Simulation summary

According to DFT (PBEsol), monoclinic Li₂HgHF₆ in C2/m, no. 12 has a calculated band-gap energy of 0.00 eV.
At the hybrid DFT (HSE06) level, monoclinic Ge₂Si₃ in C2/c, no. 15 shows a calculated band-gap energy of 1.11 eV.